DFT results

aqueous-phase addition reaction [MoO4]²⁻ + HF → [MoO3F(OH)]²⁻ / DLPNO-CCSD(T)/CBS//B3LYP-D4 plus ωB97M-V/SMD solvation with no outer waters (remark: not checked against measurements, and ωB97M-V/SMD's mean absolute error on binding constants is 8.1 log units) / log10 of the equilibrium constant at 25 °C: 1.5
reaction of [Hf(OH)4(H2O)2] with C2H5NO2 in water to give [Hf(C2H4NO2)(OH)3(H2O)2] and H2O, ligand, in any protonation state: acetohydroxamate / LC-ωPBE-D3(BJ)/SMD//B3LYP-D4 with no outer waters (remark: not checked against measurements, and ωB97M-V/SMD's mean absolute error on binding constants is 8.1 log units) / log10 of the equilibrium constant at 25 °C: 5.5
reaction of [MoO4]²⁻ with H2O2 in water to give [MoO3(O2)]²⁻ and H2O, ligand, in any protonation state: peroxide / ωB97M-V/SMD//B3LYP-D4 with 12 explicit outer waters (remark: not checked against measurements, and ωB97M-V/SMD's mean absolute error on binding constants is 1.8 log units) / log10 of the equilibrium constant at 25 °C: 0.2 / standard Gibbs energy of reaction at 25 °C: -1.2 kJ/mol
aqueous equilibrium [AsO2(OH)2]⁻ + C3H4O4 ⇌ [As(C3H2O4)(OH)4]⁻, ligand, in any protonation state: malonate / ωB97M-V/SMD//B3LYP-D4 with 12 explicit outer waters (remark: not checked against measurements, and ωB97M-V/SMD's mean absolute error on binding constants is 1.8 log units) / log10 of the equilibrium constant at 25 °C: -5.4 / standard Gibbs energy of reaction at 25 °C: 31.0 kJ/mol